Calculated properties

compound  symmetry  system  theory  remark  result
Sb4Se3Te3  Pm  sheet, 2 layers  PBE+D3(BJ)  doubtful  electron affinity 4.81 eV
niobium metal (Nb)  -  neutral H interstitial (H_i), 32-atom host supercell  r2SCAN  -  density of states within about 0.4 eV of the Fermi level 1.262 states/eV per atom